Calculated properties

Formula  Symmetry  Theory  Remark  Bulk modulus divided by modulus of rigidity  P-wave velocity VP [km s⁻¹]  Transverse sound velocity [km s⁻¹]  Mean sound speed [km s⁻¹]  ΘD [K]  κ_min [W/(m K)]
GaIr2Mn4Si  P-4m2, No. 115  r2SCAN meta-GGA  metallic, and in good metals electrons carry most of the heat  1.97  5.06  2.78  3.10  389  1.0